Simulation summary

Formula & Symmetry & Case & Method & Result \\
\hline
Pt2Ni(100) & I4/mmm & 6.8 Å slab & DFT (r2SCAN) & mean distance to the nearest neighbour 2.524 Å; distance between the film's outermost nuclei 5.312 Å; shortest distance between two atoms 2.495 Å \\
Au2Zn3(100) & Fdd2 & 9.2 Å slab & DFT (PBEsol) & work function 4.77 eV \\